DFT results

| Formula | System | Functional | Remark | Result |
|---|---|---|---|---|
| the aqueous oxidation of the Si-Si bond of SiH2(OH)-Si(GeH3)3 (a cluster model of SiGe) by peracetic acid | 3 further explicit waters, etchant at 1 mol/L, multistep oxidation | ωB97M-V/C-PCM//B3LYP-D4 | this method missed its lab check; the change with temperature is unreliable | per-bond log10 TST rate (rate in s⁻¹) for 1 M etchant at T = 80 °C -2.6 |
| aqueous cleavage of the Si-O bond of Si(OH)2F-OSiH3 (a cluster model of SiO2) by water (helped by NH4⁺) | 3 further explicit waters, etchant at 1 mol/L, associative path | ωB97M-V/C-PCM//B3LYP-D4 | this method missed its lab check; the change with temperature is unreliable | per-bond log10 TST rate (rate in s⁻¹) for 1 M etchant at T = 80 °C 1.1 |
| aqueous cleavage of the Ti-N bond of Ti(OH)3-NHTi(OH)3 (a cluster model of the oxidised surface of a nitride of Ti) by two HF | 3 further explicit waters, etchant at 1 mol/L, its parts already together, a path on which the metal first binds the new group | r2SCAN-D4/SMD//B3LYP-D4 | this method missed its lab check; the change with temperature is unreliable; rough, as its top isn't a saddle; the metal has fewer neighbors than in many solids, so may react far more easily than its film; the metal may hold too few waters; ωB97M-V's barriers on metals are below measured ones; forms with a further bridge, which can be much lower, were left out | log10 of the Eyring rate constant per bond (s⁻¹) at 80 °C and 1 M preassociated etchant 7.3 |
| the aqueous cleavage of the Ge-Ge bond of Ge(GeH3)(SiH3)(OH)-GeH3 (a cluster model of SiGe) by HF2⁻ | 3 further explicit waters, etchant at 1 mol/L, direct path with no adduct | r2SCAN-D4/SMD//B3LYP-D4 | this method missed its lab check; the change with temperature is unreliable; ωB97M-V's barriers for Ge and SiGe are far above those from measured etch rates | per-bond log10 TST rate (rate in s⁻¹) for 1 M etchant at T = 80 °C -8.0 |
| the aqueous cleavage of the Sn-O bond of Sn(OH)3-OSn(OH)3 (a cluster model of SnO2) by water (helped by NH3) | 3 further explicit waters, etchant at 1 mol/L, hydrolysis | LC-ωPBE-D3(BJ)/SMD//B3LYP-D4 | this method missed its lab check; the change with temperature is unreliable; the metal has fewer neighbors than in many solids, so may react far more easily than its film; the metal may hold too few waters; ωB97M-V's barriers on metals are below measured ones; forms with a further bridge, which can be much lower, were left out | per-bond log10 TST rate (rate in s⁻¹) for 1 M etchant at T = 80 °C 6.7 |
| aqueous cleavage of the B-O bond of [B(OH)F2-OSiH3]⁻ (a cluster model of borosilicate glass) by water | 3 further explicit waters, in pure water, dissociative path | ωB97M-V/C-PCM//B3LYP-D4 | this method missed its lab check; the change with temperature is unreliable; rough, as its top isn't a saddle | log10 of the Eyring rate constant per bond (s⁻¹) in pure water at 80 °C -3.9; log10 of the Eyring rate constant per bond (s⁻¹) in pure water at 160 °C -2.2 |
| F⁻-mediated splitting of Si(CH₃)₃-NHSiH₃ (SiCN model cluster) at its Si–N bond under aqueous conditions | 3 further explicit waters, etchant at 1 mol/L, direct path with no adduct | r2SCAN-D4/SMD//B3LYP-D4 | this method missed its lab check; the change with temperature is unreliable; ωB97M-V's Si-N barriers are far below those from measured etch rates | per-bond log10 TST rate (rate in s⁻¹) for 1 M etchant at T = 80 °C -2.9 |
| F⁻-mediated splitting of Si(OH)₃-OSi(OH)₃ (SiO₂ model cluster) at its Si–O bond under aqueous conditions | 4 further explicit waters, etchant at 1 mol/L, associative path | r2SCAN-D4/SMD//B3LYP-D4 | this method missed its lab check; the change with temperature is unreliable | per-bond log10 TST rate (rate in s⁻¹) for 1 M etchant at T = 80 °C 4.1 |
| aqueous cleavage of the Si-C bond of Si(OH)3-C≡CH (a cluster model of a low-k film, as made or after a plasma) by acid hydrolysis with H3O⁺ | 3 further explicit waters, etchant at 1 mol/L, associative path | LC-ωPBE-D3(BJ)/SMD//B3LYP-D4 | this method missed its lab check; the change with temperature is unreliable; probably too high, as the hydronium must stay beside the bond | per-bond log10 TST rate (rate in s⁻¹) for 1 M etchant at T = 80 °C -11.9; per-bond log10 TST rate (rate in s⁻¹) for 1 M etchant at T = 160 °C -9.3 |
| the aqueous cleavage of the Ge-O bond of GeCl(OH)2-OGeH3 (a cluster model of GeO2) by OH⁻ | 3 further explicit waters, etchant at 1 mol/L, associative path | PBE0-D3(BJ)/SMD//B3LYP-D4 | this method missed its lab check; the change with temperature is unreliable | per-bond log10 TST rate (rate in s⁻¹) for 1 M etchant at T = 80 °C 4.5 |
| Si–Si bond-breaking reaction between OH⁻ and SiH₂(OH)-Si(SiH₃)(GeH₃)₂, a cluster model for SiGe, in water | 3 further explicit waters, etchant at 1 mol/L, direct path with no adduct | ωB97M-V/C-PCM//B3LYP-D4 | this method missed its lab check; the change with temperature is unreliable | per-bond log10 TST rate (rate in s⁻¹) for 1 M etchant at T = 80 °C 3.3 |
| aqueous reaction Si(NH₂)F₂-NH₂ + HF + H₃O⁺ (Si–N cleavage, silicon nitride cluster model) | 3 further explicit waters, etchant at 1 mol/L, its parts already together, associative path | LC-ωPBE-D3(BJ)/SMD//B3LYP-D4 | this method missed its lab check; the change with temperature is unreliable; ωB97M-V's Si-N barriers are far below those from measured etch rates | log10 of the Eyring rate constant per bond (s⁻¹) at 80 °C and 1 M preassociated etchant 0.8 |